Computed values

[r2SCAN+rVV10] NbIrSe4 in Pmn21: average atomic basin volume of iridium from Bader analysis = 16.7 Å³, average atomic basin volume of niobium from Bader analysis = 12.7 Å³, average atomic basin volume of selenium from Bader analysis = 25.4 Å³
[r2SCAN meta-GGA] Mg5Pd2ZnIn2 in P4/mbm: Zn quadrupolar coupling constant CQ (absolute value) = 13.3 MHz, position of the highest-frequency peak in the zinc NQR spectrum = 3.98 MHz, EFG Vzz (In) = -13.0 ×10²¹ V/m², EFG asymmetry (In) = 0.05, In quadrupolar coupling constant CQ (absolute value) = 243 MHz, position of the highest-frequency peak in the indium NQR spectrum = 40.5 MHz
[r2SCAN meta-GGA] Sc₂PdGa intermetallic in Pmma, no. 51: Bader partial charge averaged over Sc sites = 1.51 e, Bader partial charge averaged over Pd sites = -1.69 e, Bader partial charge averaged over Ga sites = -1.32 e
[r2SCAN meta-GGA] Mo₂Zn₂Al₇ intermetallic in C2/m, no. 12: electronic density of states at the Fermi level N(EF) = 0.37 per eV per atom